| Crystal | Symmetry | Method | Result |
|---|---|---|---|
| PbCd$_{2}$NpO$_{6}$ | R3, rhombohedral | r2SCAN | m*$_{DOS}$ (electrons) 6.8 m_e; effective density of states for electrons at T = 300 K 4.5e+20 per cm³; energy of the next same-spin conduction band above the lowest conduction band 0.04 eV; effective mass of a hole (m*$_{h}$) 5.5 m_e; hole DOS effective mass 11 m_e; effective valence band density of states (300 K) 9.1e+20 per cm³ |
| Li$_{3}$PbF$_{7}$ | Cm, monoclinic | r2SCAN | m*$_{DOS}$ (electrons) 1.0 m_e; effective density of states for electrons at T = 300 K 2.5e+19 per cm³; effective mass of a hole (m*$_{h}$) 4.1 m_e; hole DOS effective mass 6.4 m_e; effective valence band density of states (300 K) 4e+20 per cm³; VB1–VB2 splitting 0.27 eV |
| SrScAsO | Pmc2$_{1}$, orthorhombic | r2SCAN | m*$_{DOS}$ (electrons) 1.7 m_e; effective density of states for electrons at T = 300 K 5.8e+19 per cm³; CB1–CB2 separation 0.13 eV; effective mass of a hole (m*$_{h}$) 0.71 m_e; hole DOS effective mass 0.68 m_e; effective valence band density of states (300 K) 1.4e+19 per cm³ |
| BaSrAg$_{2}$Se$_{2}$F$_{2}$ | P4mm, tetragonal | r2SCAN | m*$_{DOS}$ (electrons) 0.33 m_e; effective density of states for electrons at T = 300 K 4.7e+18 per cm³; CB1–CB2 separation 1.46 eV; effective mass of a hole (m*$_{h}$) 0.96 m_e; hole DOS effective mass 3.0 m_e; effective valence band density of states (300 K) 1.3e+20 per cm³ |
| RbKAgP | P2$_{1}$/m, monoclinic | r2SCAN+rVV10 | m*$_{DOS}$ (electrons) 0.48 m_e; effective density of states for electrons at T = 300 K 8.3e+18 per cm³; CB1–CB2 separation 0.40 eV; effective mass of a hole (m*$_{h}$) 4.5 m_e; hole DOS effective mass 7.4 m_e; effective valence band density of states (300 K) 5.1e+20 per cm³ |
| Tl$_{2}$FeVF$_{6}$ | I4/mmm, tetragonal | r2SCAN+U | m*$_{DOS}$ (electrons) 0.70 m_e; effective density of states for electrons at T = 300 K 1.5e+19 per cm³; energy of the next same-spin conduction band above the lowest conduction band 0.10 eV; hole DOS effective mass 21 m_e; effective valence band density of states (300 K) 2.5e+21 per cm³; VB1–VB2 splitting in the spin channel of the VBM 0.02 eV |
| MgCr5S8 | I-4m2 | r2SCAN | m*$_{DOS}$ (electrons) 1.0 m_e; effective density of states for electrons at T = 300 K 2.6e+19 per cm³; energy of the next same-spin conduction band above the lowest conduction band 0.65 eV; E$_{CBM}$(opposite spin) − E$_{CBM}$ 0.80 eV; effective mass of a hole (m*$_{h}$) 2.3 m_e; hole DOS effective mass 3.6 m_e |
| C2H7AgN6O | P21/c | r2SCAN+rVV10 | m*$_{DOS}$ (electrons) 4.3 m_e; effective density of states for electrons at T = 300 K 2.2e+20 per cm³; CB1–CB2 separation 0.00 eV; effective mass of a hole (m*$_{h}$) 1.6 m_e; hole DOS effective mass 3.0 m_e; effective valence band density of states (300 K) 1.3e+20 per cm³ |
| CuMoO$_{4}$ | P2$_{1}$/c, monoclinic | r2SCAN | m*$_{DOS}$ (electrons) 9.2 m_e; effective density of states for electrons at T = 300 K 7e+20 per cm³; energy of the next same-spin conduction band above the lowest conduction band 0.00 eV; effective mass of a hole (m*$_{h}$) 13 m_e; hole DOS effective mass 12 m_e; effective valence band density of states (300 K) 1.1e+21 per cm³ |
| Rb3YF6 | Fm-3m | r2SCAN | m*$_{DOS}$ (electrons) 0.54 m_e; effective density of states for electrons at T = 300 K 1e+19 per cm³; CB1–CB2 separation 2.52 eV; effective mass of a hole (m*$_{h}$) 2.1 m_e; hole DOS effective mass 33 m_e; effective valence band density of states (300 K) 4.7e+21 per cm³ |
| Sn2VCl6 | P21/c | r2SCAN+U+rVV10 | m*$_{DOS}$ (electrons) 1.9 m_e; effective density of states for electrons at T = 300 K 6.4e+19 per cm³; energy of the next same-spin conduction band above the lowest conduction band 0.08 eV; effective mass of a hole (m*$_{h}$) 37 m_e; hole DOS effective mass 16 m_e; effective valence band density of states (300 K) 1.6e+21 per cm³ |
| CsTaWO$_{6}$ | Imma, orthorhombic | r2SCAN | m*$_{DOS}$ (electrons) 2.0 m_e; effective density of states for electrons at T = 300 K 7.3e+19 per cm³; CB1–CB2 separation 0.07 eV; effective mass of a hole (m*$_{h}$) 2.3 m_e; hole DOS effective mass 6.1 m_e; effective valence band density of states (300 K) 3.8e+20 per cm³ |
| SrLaAgTe$_{2}$Se | Cmcm, orthorhombic | r2SCAN+rVV10 | m*$_{DOS}$ (electrons) 0.74 m_e; effective density of states for electrons at T = 300 K 1.6e+19 per cm³; CB1–CB2 separation 0.20 eV; effective mass of a hole (m*$_{h}$) 0.74 m_e; hole DOS effective mass 0.69 m_e; effective valence band density of states (300 K) 1.4e+19 per cm³ |
| Tl2Zr2SnSe6 | C2/m | r2SCAN+rVV10 | m*$_{DOS}$ (electrons) 3.4 m_e; effective density of states for electrons at T = 300 K 1.6e+20 per cm³; CB1–CB2 separation 0.00 eV; effective mass of a hole (m*$_{h}$) 0.54 m_e; hole DOS effective mass 0.95 m_e; effective valence band density of states (300 K) 2.3e+19 per cm³ |
| MgCdTe$_{2}$ | P3m1, trigonal | r2SCAN+rVV10 | m*$_{DOS}$ (electrons) 0.15 m_e; effective density of states for electrons at T = 300 K 1.4e+18 per cm³; CB1–CB2 separation 1.08 eV; effective mass of a hole (m*$_{h}$) 0.95 m_e; hole DOS effective mass 1.6 m_e; effective valence band density of states (300 K) 5e+19 per cm³ |
| Rb$_{6}$NpO$_{6}$ | R$\bar{3}$, rhombohedral | r2SCAN | m*$_{DOS}$ (electrons) 1.3 m_e; effective density of states for electrons at T = 300 K 3.6e+19 per cm³; energy of the next same-spin conduction band above the lowest conduction band 0.49 eV; E$_{CBM}$(opposite spin) − E$_{CBM}$ 0.00 eV; hole DOS effective mass 25 m_e; effective valence band density of states (300 K) 3.1e+21 per cm³ |
| SrBiCuS$_{3}$ | Cmcm, orthorhombic | r2SCAN | m*$_{DOS}$ (electrons) 2.6 m_e; effective density of states for electrons at T = 300 K 1.1e+20 per cm³; CB1–CB2 separation 0.17 eV; effective mass of a hole (m*$_{h}$) 2.9 m_e; hole DOS effective mass 7.6 m_e; effective valence band density of states (300 K) 5.3e+20 per cm³ |
| CaMnSn | P4/nmm, tetragonal | r2SCAN | m*$_{DOS}$ (electrons) 1.4 m_e; effective density of states for electrons at T = 300 K 4.3e+19 per cm³; energy of the next same-spin conduction band above the lowest conduction band 0.00 eV; effective mass of a hole (m*$_{h}$) 0.46 m_e; hole DOS effective mass 1.6 m_e; effective valence band density of states (300 K) 5e+19 per cm³ |
| BaPb$_{2}$F$_{6}$ | C2/m, monoclinic | r2SCAN | m*$_{DOS}$ (electrons) 2.1 m_e; effective density of states for electrons at T = 300 K 7.4e+19 per cm³; CB1–CB2 separation 0.31 eV; effective mass of a hole (m*$_{h}$) 4.2 m_e; hole DOS effective mass 7.1 m_e; effective valence band density of states (300 K) 4.7e+20 per cm³ |
| Cs$_{3}$CdGe$_{2}$Br$_{9}$ | P$\bar{3}$m1, trigonal | r2SCAN+rVV10 | m*$_{DOS}$ (electrons) 0.22 m_e; effective density of states for electrons at T = 300 K 2.6e+18 per cm³; CB1–CB2 separation 1.43 eV; effective mass of a hole (m*$_{h}$) 0.52 m_e; hole DOS effective mass 2.3 m_e; effective valence band density of states (300 K) 8.9e+19 per cm³ |
| BaNiUSe$_{3}$ | Cmcm, orthorhombic | r2SCAN+rVV10 | m*$_{DOS}$ (electrons) 3.9 m_e; effective density of states for electrons at T = 300 K 2e+20 per cm³; energy of the next same-spin conduction band above the lowest conduction band 0.00 eV; E$_{CBM}$(opposite spin) − E$_{CBM}$ 0.32 eV; effective mass of a hole (m*$_{h}$) 1.8 m_e; hole DOS effective mass 1.7 m_e |
| ErMn2O5 | Pbam | r2SCAN+U | m*$_{DOS}$ (electrons) 4.5 m_e; effective density of states for electrons at T = 300 K 2.4e+20 per cm³; energy of the next same-spin conduction band above the lowest conduction band 0.00 eV; effective mass of a hole (m*$_{h}$) 6.5 m_e; hole DOS effective mass 6.8 m_e; effective valence band density of states (300 K) 4.5e+20 per cm³ |
| Na$_{2}$AgBr$_{3}$ | Immm, orthorhombic | r2SCAN+rVV10 | m*$_{DOS}$ (electrons) 0.31 m_e; effective density of states for electrons at T = 300 K 4.4e+18 per cm³; CB1–CB2 separation 2.93 eV; effective mass of a hole (m*$_{h}$) 1.4 m_e; hole DOS effective mass 7.4 m_e; effective valence band density of states (300 K) 5.1e+20 per cm³ |
| NpCl$_{2}$F$_{5}$ | P$\bar{1}$, triclinic | r2SCAN+rVV10 | m*$_{DOS}$ (electrons) 33 m_e; effective density of states for electrons at T = 300 K 4.7e+21 per cm³; energy of the next same-spin conduction band above the lowest conduction band 0.12 eV; effective mass of a hole (m*$_{h}$) 0.94 m_e; hole DOS effective mass 3.2 m_e; effective valence band density of states (300 K) 1.5e+20 per cm³ |
| CsNiO$_{2}$ | C2/m, monoclinic | r2SCAN+U | m*$_{DOS}$ (electrons) 6.0 m_e; effective density of states for electrons at T = 300 K 3.7e+20 per cm³; energy of the next same-spin conduction band above the lowest conduction band 0.01 eV; E$_{CBM}$(opposite spin) − E$_{CBM}$ 0.36 eV; effective mass of a hole (m*$_{h}$) 3.9 m_e; hole DOS effective mass 6.5 m_e |
| Tl$_{3}$POS$_{3}$ | P6$_{3}$, hexagonal | r2SCAN+rVV10 | m*$_{DOS}$ (electrons) 0.64 m_e; effective density of states for electrons at T = 300 K 1.3e+19 per cm³; CB1–CB2 separation 0.81 eV; effective mass of a hole (m*$_{h}$) 1.6 m_e; hole DOS effective mass 5.4 m_e; effective valence band density of states (300 K) 3.1e+20 per cm³ |
| Mg$_{2}$AsH | P2$_{1}$/m, monoclinic | r2SCAN | m*$_{DOS}$ (electrons) 0.72 m_e; effective density of states for electrons at T = 300 K 1.5e+19 per cm³; CB1–CB2 separation 0.00 eV; effective mass of a hole (m*$_{h}$) 0.57 m_e; hole DOS effective mass 1.9 m_e; effective valence band density of states (300 K) 6.7e+19 per cm³ |
| Bi3FeO6 | Cmc21 | r2SCAN+U | m*$_{DOS}$ (electrons) 1.6 m_e; effective density of states for electrons at T = 300 K 5.3e+19 per cm³; energy of the next same-spin conduction band above the lowest conduction band 0.34 eV; effective mass of a hole (m*$_{h}$) 1.9 m_e; hole DOS effective mass 1.8 m_e; effective valence band density of states (300 K) 6e+19 per cm³ |
| Rb$_{2}$Mg$_{3}$SiAs$_{4}$ | C222, orthorhombic | r2SCAN+rVV10 | m*$_{DOS}$ (electrons) 1.1 m_e; effective density of states for electrons at T = 300 K 2.8e+19 per cm³; CB1–CB2 separation 0.71 eV; effective mass of a hole (m*$_{h}$) 0.84 m_e; hole DOS effective mass 1.3 m_e; effective valence band density of states (300 K) 3.5e+19 per cm³ |
| PbCdGe$_{2}$Cl$_{8}$ | P$\bar{1}$, triclinic | r2SCAN+rVV10 | m*$_{DOS}$ (electrons) 1.3 m_e; effective density of states for electrons at T = 300 K 3.9e+19 per cm³; CB1–CB2 separation 0.62 eV; effective mass of a hole (m*$_{h}$) 1.9 m_e; hole DOS effective mass 3.3 m_e; effective valence band density of states (300 K) 1.5e+20 per cm³ |
| Ca2NiIrO6 | C2/m | r2SCAN+U | m*$_{DOS}$ (electrons) 4.6 m_e; effective density of states for electrons at T = 300 K 2.5e+20 per cm³; energy of the next same-spin conduction band above the lowest conduction band 0.11 eV; effective mass of a hole (m*$_{h}$) 2.2 m_e; hole DOS effective mass 2.8 m_e; effective valence band density of states (300 K) 1.2e+20 per cm³ |
| BaSrMgF$_{6}$ | P$\bar{3}$1c, trigonal | r2SCAN | m*$_{DOS}$ (electrons) 0.55 m_e; effective density of states for electrons at T = 300 K 1e+19 per cm³; CB1–CB2 separation 1.30 eV; effective mass of a hole (m*$_{h}$) 11 m_e; hole DOS effective mass 7.6 m_e; effective valence band density of states (300 K) 5.2e+20 per cm³ |